Simulation summary

Crystal	Case	Theory	Remark	Most stable charge state for E$_F$ at the valence band maximum of orthorhombic Hf$_{0.5}$Zr$_{0.5}$O$_2$ [e]	Stable charge state with the Fermi level at the CBM of orthorhombic Hf$_{0.5}$Zr$_{0.5}$O$_2$ [e]
hafnium on the silicon site near the interface of o-Hf$_{0.5}$Zr$_{0.5}$O$_2$(100) on a-SiO$_2$	1.0 Å into the amorphous SiO2 from interface 2, at a site bonded to 5 O	HSE06 hybrid DFT	one site in one model; shallow levels aren't counted	2	0.00